Simulation summary

Task: estimate the r²SCAN result for Sc6Ge2SbSe3 (space group C2/m).
Answer: Sb NQCC (absolute value) 10.5 MHz and max. NQR freq. (Sb) 3.06 MHz

Task: estimate the r2SCAN+U result for CaBiFe2O6 (space group I4mm).
Answer: Bi NQCC (absolute value) 286 MHz, max. NQR freq. (Bi) 47.7 MHz, Vzz(Fe) 2.61 ×10²¹ V/m² and electric field gradient asymmetry η at the iron nucleus 0.66